First-principles data

According to r2SCAN+rVV10, K3NpPu3Se8 (R-3m) has a magnetisation of 0.44 T.
According to r2SCAN+U, Rb3NpF7 (Cm) has a magnetisation of 0.15 T.